First-principles data

[r²SCAN+rVV10 + harmonic transition-state theory] a regular Al-O bond near the interface of amorphous Al2O3 on SnO(001), 0.4 Å into the amorphous Al2O3 from interface 1, total charge 0, reaction: Al-O + HF → Al-F + H-O (remark: one path at one site in one model; the bonds that change differ from those named; an end point may not be fully relaxed; may include a change elsewhere in the stack; more than one step, with one saddle converged; HSE06 and r2SCAN have different tops; only H's modes are counted; no tunnelling; not checked against measurements): kr,H/kr,D at 125 °C = 4.1, kr,H/kr,D at 400 °C = 2.5
[vdW-DF2] C2H5SH adsorbed on bare Ru(10-10), adsorbed without dissociation, 1.09/nm² (remark: the same calculation in r2SCAN+rVV10 missed its lab check; at best metastable, as a reacted form is lower in r2SCAN+rVV10): electronic adsorption energy ΔE_ads, exothermic negative = -1.21 eV
[DD-r²SCAN] cubic Sc2O3 in Ia-3, vacancy of O, net spin 1 μB at charge +1 and 0 μB at charge 0 (remark: such barriers missed their lab check, and real ones can be far lower): Eb,n (classical, CC diagram, q = +1 before capture) = 0.35 eV, Marcus barrier for conduction-band electron capture by the +1 charge state = 0.29 eV
[G0W0@ωB97X-D3(BJ)//ωB97X-D3(BJ)] gaseous Mo(CO)5(N2), name: pentacarbonyl(dinitrogen)molybdenum (remark: not checked against measurements): binding energy of occupied level 13, counted from the highest, with levels of like energy grouped = 19.1 eV, binding energy of occupied level 14, counted from the highest, with levels of like energy grouped = 20.0 eV, binding energy of occupied level 15, counted from the highest, with levels of like energy grouped = 34.6 eV, binding energy of occupied level 16, counted from the highest, with levels of like energy grouped = 35.1 eV
[DD-PBE0 on HSE06 geometries] diamond cubic silicon in Fd-3m, cubic, Li_{i}–Pt_{Si} center, charge -1, spin 1, about Cs symmetry, nucleus: Li with 1 Pt at 2.45 Å and 9 Si at 2.45 to 2.77 Å, part of the defect, 2.45 Å from the atom with the most spin (remark: the ground state is unsure; sensitive to the k-mesh): isotropic hyperfine constant a(⁷Li) = 2.17 MHz, lithium-7 axial hyperfine parameter (A∥ − a_iso)/2 = 0.40 MHz, ⁷Li quadrupole coupling constant (QCC) = 0.17 MHz, net spin within the atom's Voronoi cell = 0.036 electrons
[rev-vdW-DF2] SiO2(101) (α-cristobalite, 4.9 single silanols/nm²), band of the Si-O stretch of OH bonded to Si (mixed with the motion of the slab's own bonds; bend of OH bonded to Si; 7 modes per cell) at the reacting site before the step Hf-O-H* + HfCl4 → Hf-O-HfCl3* + HCl (earlier: HfCl4 binds at O-H and loses Cl as HCl, then H2O replaces the grafted group's Cl with OH, releasing HCl (three times)), cell covering 1.6 square nanometres (remark: not checked against measurements): surface-normal component of the infrared intensity per cell = 440 km/mol
[DFT-HSE06] polar orthorhombic (Pca21) HfO2 with Sr on 3.12% of the cation sites and Nb on 6.25% of the cation sites, no applied stress, random alloy modelled by one Hf29Nb2SrO64 SQS, single-domain, axis convention: 1 the longest axis, 3 parallel to P on the fluorite-referenced branch (remark: not checked against measurements): C11 = 347 GPa, C22 = 403 GPa, C33 = 394 GPa, C23 = 129 GPa, C13 = 98 GPa, C12 = 133 GPa
[DFT-r2SCAN] In-Ga-Zn oxide (amorphous, 1:3:6 metal atomic ratio), O atom (bonded to 1 Ga and 3 Zn; 3.04 Å from the defect) at interstitial H (charge -1; as H on metal; nearest metals Zn at 1.7 Å, Zn at 1.9 Å, Zn at 2.0 Å, Zn at 3.1 Å and Zn at 3.4 Å) (remark: not checked against measurements; a learned potential made the glass; usually not the lowest form at this charge; includes a lasting rearrangement of the glass; without the cell's charged background, about 0.2 eV higher per unit of positive charge; with the core hole its sign may differ): initial-state oxygen 1s core-electron binding energy minus its mean value in the film without defects = 0.31 eV, O 1s BE shift (initial state only, same atom, defective minus pristine) = 0.24 eV
[DFT-HSE06] monoclinic zirconia, O_{i}–Si_{Zr} center, charge +1, spin 1/2, about C1 symmetry, nucleus: Zr with 7 O at 2.06 to 2.25 Å, 3.01 Å from the atom with the most spin (remark: the isotropic part is numerically unsure by about 3 MHz; the isotropic part lacks core polarization): a_iso(⁹¹Zr) = -6.77 MHz
[DFT-r2SCAN] amorphous oxide of In and Ga in the atomic ratio 1:5, Ga atom (bonded to 5 O at 1.89 to 2.00 Å), sample 6, generated by quenching, no defect introduced (remark: such values missed their lab check; a learned potential made the glass): ⁷¹Ga quadrupole coupling C_Q (eQV_zz/h) = 13.0 MHz, asymmetry parameter η of the electric field gradient tensor = 0.19
[HISS + one-dimensional multiphonon theory with HSE06 coupling] baddeleyite-type hafnium oxide, Li_{i}–Sr_{Hf} center, spin-polarized, total moment 1 μB at charge state +2 and 0 μB at charge state +1 (remark: the carrier changes its orbital on the way; the host also self-traps holes; from an extrapolated curve; such values missed their lab check badly, and real capture can be far faster): σp(T = 300 K) for direct multiphonon capture of a hole at a defect of charge +1 = 7.4e-18 cm²
[DFT-HSE06] V_Al near the interface of coherently strained Al0.5Ga0.5N on GaN(0001), 3.5-Å depth in Al0.5Ga0.5N relative to interface 2, where Al0.5Ga0.5N meets the (000-1) N-face of GaN, 4 bonds to N (remark: one site in one model; a broken-symmetry spin state): total spin magnetization in charge state +1 = 0.00 μB, shortest N···N separation across the vacancy, charge state +1 = 3.54 Å, largest atomic Hirshfeld spin population, on N, charge state +1 = 0.76 μB